r2SCAN+D3(BJ) run on Ti2AsPSe8 (space group C2/m) finished: average DOS within approximately ±0.4 eV of the Fermi level = 0.356 states/eV per atom
vdW-DF3-opt2 run on ZnCuRhY3Mg3 (space group P-62c), strained +3.38% in shear between [1-100] and [11-20] finished: average DOS within approximately ±0.4 eV of the Fermi level = 0.730 states/eV per atom